## monoclinic HfO2 (space group P2_1/c), vanadium-for-Hf substitution, charge -1, spin 1, about C1 symmetry, nucleus: V with 7 O at 2.02 to 2.30 Å, part of the defect and with the most spin
PBEsol on HSE06 geometries results
remark: transition-metal guests' couplings missed their lab check; the orbital term is left out, and may be large
⁵¹V isotropic HFCC: -123 MHz
dipolar ⁵¹V hyperfine coupling T (A∥ = a_iso + 2T): 22.9 MHz

## Si-site P complexed with H in the vicinity of the Si(001)–Si3N4 interface, 9.3 Å deep in Si, measured from interface 1
DFT-HSE06 results
remark: one site in one model; the passivant doesn't stay bonded at the defect; its depth differs with its charge; not checked against measurements
hydrogen binding energy referenced to the free atom for a Fermi level in the middle of the silicon band gap (positive when bound): 1.05 eV
binding energy Eb with respect to a free H atom (EF at the Si CBM, Eb > 0 if bound): 1.61 eV

## the aqueous cleavage of the Al-N bond of Al(NH2)2(NH3)-NHAl(NH2)2(NH3) (a cluster model of AlN) by H3PO4, 3 further explicit waters, etchant at 1 mol/L, a path on which the metal first binds the new group
ωB97M-V/C-PCM//B3LYP-D4 results
remark: this method missed its lab check; includes the metal's uptake of water; the metal may hold too few waters; forms with a further bridge, which can be much lower, were left out
Gibbs free energy of association of the separated reactants into the reactant complex at 25 °C: -292.5 kJ mol⁻¹
activation free energy from the separated reactants to the first transition state (Al–O bond formation) at 25 °C: -284.0 kJ mol⁻¹
free energy at 25 °C of the intermediate with the bond unbroken and a new non-aqua ligand on the metal centre, relative to the isolated reactants: -332.0 kJ mol⁻¹
G(TS2) − G(separated reactants) for the Al–N bond-breaking step at 25 °C: -284.7 kJ mol⁻¹
Gibbs free energy of the product complex relative to the separated reactants at 25 °C: -375.2 kJ mol⁻¹

## 4H-CSi, defect pair of a Be-for-Si substitution and a Mg-for-Si substitution, 4H polytype, charge -1, spin 1/2, on the hexagonal site of Si and the hexagonal site of Si, about C1 symmetry, nucleus: Si with 4 C at 1.84 to 1.91 Å, 1.87 Å from the atom with the most spin
DFT-HSE06 results
remark: may be spin-contaminated; the isotropic part lacks core polarization
²⁹Si HFC Axx (principal value of smallest magnitude): 27.8 MHz
intermediate-magnitude principal value of the ²⁹Si hyperfine tensor: 33.3 MHz
largest-magnitude principal component of A(²⁹Si): 35.4 MHz

## gas-phase ion-pair formation e⁻ + AsMe2(tBu) → AsMe(tBu)⁺ + CH3⁻ + e⁻
B2GP-PLYP-D3(BJ)//ωB97X-D3(BJ) results
remark: not checked against measurements
0 K thermochemical threshold energy: 10.07 eV

## amorphous InGaO_x (In/Ga = 2/1), In atom (bonded to 5 O at 2.10 to 2.24 Å), quenched sample no. 8, free of defects
DFT-r2SCAN results
remark: such values missed their lab check, which had only other elements; a learned potential made the glass
¹¹⁵In NQCC (C_Q): 272 MHz
ηQ: 0.11

## amorphous InGaZnO_x (In/Ga/Zn molar ratio 1/4/1), O atom (bonded to 2 Ga and 1 Zn at 1.84 to 1.96 Å), quenched sample no. 3, free of defects
HSE06 on r2SCAN geometries results
remark: such values missed their lab check; a learned potential made the glass
NQCC C_Q for ¹⁷O: 5.65 MHz

## HfO4Zr (space group Pc), defect pair of an Al-for-Hf substitution and a N-for-O substitution, polar orthorhombic phase, Hf and Zr in alternate (001) planes, charge +3, at a 3-fold site of O, C1 symmetry, atom: the defect's Al, with 4 O, 1 N, 1 Hf and 1 Zr as neighbours
DFT-r2SCAN results
highest single-atom vibrational wavenumber with all other atoms frozen: 564 1/cm
Einstein wavenumber along the intermediate principal axis (all other atoms fixed): 471 1/cm
lowest vibrational wavenumber from the single-atom partial Hessian (all other atoms frozen): 376 1/cm

## elementary step SiCH3* + H* → CH4* + Si* on Mo5Si3(110) with Si termination
rev-vdW-DF2 results
remark: a lower path, on which other bonds change too, may exist
breaking C-Si bond distance at the TS: 2.21 Å
transition-state C–H distance for the bond being formed: 1.49 Å
imaginary frequency of the transition state (magnitude, rigid slab): 1248 1/cm
net QTAIM charge on the adsorbate in the transition state: 0.04 e
zero-point vibrational energy correction to the forward reaction barrier: -0.08 eV

## iodine transfer from cyclo[CH(SiI3)CHCHCHCH]* to the mixed Mo–Si-terminated tetragonal MoSi2(110) surface, giving cyclo[CH(SiI2)CHCHCHCH]* + I*
r2SCAN+rVV10//rev-vdW-DF2 results
remark: not checked against measurements
ΔEr (each adsorbed species calculated separately): -1.64 eV

## reaction CH4* → CH3* + H* on Si-terminated MnP-type RhSi(011) (axes b < a < c) precovered with 8.8 CH3 per nm², 1.58 nm² surface supercell
rev-vdW-DF2 results
remark: this method missed its lab check on clean surfaces' barriers; the layer rearranges into a lower form than its reference; the layer has a lower arrangement that the search missed; the barrier may be too high, as the path starts above the reactants' lowest state; counts from the reactant's rearranged layer; the top may be too high, as its layer is in a higher form than the reactant's; the search may have missed a lower arrangement of the layer; the barrier may be too low, as DFT didn't follow the whole path
Ea from the adsorbed reactant: 1.91 eV

## polar orthorhombic (Pca21) HfO2 with La on 6.25% of the cation sites and compensating vacancies on 1.56% of the O sites, uniform switching with polar-spacer interchange, (111) film, ε_biax = -3%, one quasirandom Hf30La2O63 cell
HSE06 on r2SCAN+rVV10 geometries results
remark: not checked against measurements
switching barrier Eb: 49.2 meV per formula unit

## anatase O2Ti, defect pair of an Al-for-Ti substitution and a N-for-O substitution, charge +4, C1 symmetry, local vibrational mode: the 4th highest of 4, mostly of atoms other than the defect's N and Al
DFT-r2SCAN results
remark: its lab check passed, but had no case like this; the structure may be metastable in r2SCAN; may lie within the host's longitudinal optical band
harmonic frequency ω: 897 1/cm

## In2O3 in the amorphous phase, In atom (bonded to 5 O; 3.61 Å from the defect) at an O vacancy (charge 0; the missing O was bonded to 4 In; nearest metals In at 1.9 Å, In at 2.0 Å, In at 2.4 Å, In at 2.5 Å and In at 3.6 Å)
DFT-r2SCAN results
remark: such values missed their lab check, which had only other elements; a learned potential made the glass; it may ionize in a larger cell
¹¹⁵In NQCC (C_Q): 205 MHz
ηQ: 0.48

## amorphous Al2O3 (7.2 F nm⁻²), ligand transfer F* + SiCl(CH3)3 → Cl* + SiF(CH3)3, which hands Cl to a top Al atom (originally bonded to 2 O and 2 F), surface unit cell of 1.11 nm²
HSE06-D3(BJ)//r2SCAN+rVV10 results
remark: not checked against measurements; one patch of a glass that a learned potential made; the surface is metastable, as it has a lower form
E(most strongly bound state found) − E(separated reactants): -1.45 eV
ΔE_rxn from the most strongly bound state found to the separated products: 1.28 eV

## CH3-treated Si dangling bond (O3 back-bonded) near the SiO2/4H-SiC interface on the polar faces, 4.6 Å deep in amorphous SiO2 measured from interface 1, SiO2 on the (0001) Si face of 4H-SiC
DFT-r2SCAN results
remark: one site in one model; the site was built around H, so may be tight; a lower structure may be missing; not checked against measurements
binding energy of CH3 at the defect relative to a free CH3 radical (positive if bound), same charge 0 before and after: 3.90 eV
binding energy (positive if bound) relative to a free CH3 radical (Fermi level at the VBM of 4H-SiC): 2.40 eV
binding energy (positive if bound) relative to a free CH3 radical (Fermi level at mid-gap of 4H-SiC): 3.70 eV
binding energy (positive if bound) relative to a free CH3 radical (Fermi level at the CBM of 4H-SiC): 3.90 eV

## post-reaction complex for the gas-phase ligand metathesis InH2F + BH3 → InH3 + BH2F, spin multiplicity 1
ωB97X-D3(BJ) results
B-F bond distance (bond that forms during the reaction): 1.51 Å
MBO of the B–F bond that forms in the reaction: 0.69

## substitutional Zr impurity at a lattice site 2.2 Å beneath the (0001) surface of Ti
RPBE on rescaled rev-vdW-DF2 geometries results
remark: the same calculation in rev-vdW-DF2 missed its lab check on pure metals; magnetic, but relaxed without spin
substitutional formation energy E_form (Zr supplied by solid zirconium, Ti removed to solid titanium): 0.25 eV
energy change on moving the impurity to this site from an equivalent site 4.5 Å below the surface: 0.07 eV

## TiBr4 adsorbed on Al-terminated Al3Ti(110) precovered with 7.1 Br per nm², 1.4 nm² cell
r2SCAN+rVV10//rev-vdW-DF2 results
remark: the same calculation in rev-vdW-DF2 missed its lab check on clean surfaces; the surface itself rearranges; the layer has a lower arrangement that the search missed; may include a further rebuilding of the surface
chemisorption or physisorption energy (negative if bound): -0.47 eV

## aqueous [Mg(C3H2O4)(OH)(H2O)3]⁻, octahedral, singlet, ligand bound by 2 carboxyl O; ligand, in any protonation state: malonate
ωB97M-V/SMD//B3LYP-D4 with 12 explicit outer waters results
total IAO charge on the outer water molecules: -0.35 e

## HI on the (111) surface of iridium precovered with 2.9 PF3 species per nm², 1.03 nm² surface supercell
r2SCAN+rVV10//rev-vdW-DF2 results
remark: the same calculation in rev-vdW-DF2 missed its lab check on clean surfaces
chemisorption or physisorption energy (negative if bound): -0.88 eV

## gaseous HfCl(OMe)2, name: chlorodimethoxohafnium
G0W0@ωB97X-D3(BJ)//ωB97X-D3(BJ) results
remark: not checked against measurements
binding energy of occupied level 1, counted from the highest, with levels of like energy grouped: 6.7 eV
binding energy of occupied level 2, counted from the highest, with levels of like energy grouped: 11.0 eV
binding energy of occupied level 3, counted from the highest, with levels of like energy grouped: 11.3 eV
binding energy of occupied level 4, counted from the highest, with levels of like energy grouped: 11.5 eV
binding energy of occupied level 5, counted from the highest, with levels of like energy grouped: 11.6 eV
binding energy of occupied level 6, counted from the highest, with levels of like energy grouped: 12.5 eV

## MgCl2(10-14) facet, reaction Mg* + CNCH3(g) → Mg(CNCH3)* at a top Mg atom (originally bonded to 5 Cl), surface unit cell of 1.56 nm²
HSE06-D3(BJ)//r2SCAN+rVV10 results
remark: not checked against measurements
reaction energy of the ligand's uptake: -0.88 eV

## gas-phase formation of AlH3 and SiH3F from AlH2F and SiH4 via ligand exchange
PBE0-D3(BJ)//ωB97X-D3(BJ) results
remark: not checked against measurements; the saddle lies below the separated products
enthalpy of activation at 298 K (singlet pathway, from separated reactants): 44.2 kJ mol⁻¹